PBEsol+SOC gives TiAl3-type TaGa3 (biaxially strained by +1.2% in the (001) plane) a theoretical energy gap of 0.0 eV. PBEsol predicts that AlN has a conduction-band effective mass of 0.30 m_0. r2SCAN predicts that Na in Im-3m (+3.38% shear strain between [110] and [001]) has a density of states within about 0.2 eV of the Fermi energy of 0.444 states/eV per atom, a Fermi velocity averaged over the Fermi surface of 11.19 10⁵ m/s, a polarization-averaged intraband plasma energy of 6.121 eV, a direction-averaged resistivity scaling figure of merit (ρ_0λ) of 14.26 10⁻¹⁶ Ω m², a total energy per atom referenced to zero strain of 0.495 meV atom⁻¹ and a shearing stress (τ) of 0.158 GPa. As measured, unstrained Na (bcc, Im-3m) has a plasma energy of 5.71 eV (optical). PET-MAD-S 1.6 (machine-learned potential) gives Zr in Fm-3m a v_L (polycrystal) of 3.846 km s⁻¹, a polycrystalline transverse sound velocity of 1.615 km s⁻¹ and a Debye temperature from elastic wave velocities of 189.5 K. Experimentally, Zr (P63/mmc) has a longitudinal speed of sound of 4.77 km/s (ultrasonic) and a Debye temperature of 291 K (calorimetric, low-temperature limit). Experimentally, Zr (hexagonal, P63/mmc) has a transverse speed of sound of 2250 m/s (298 K).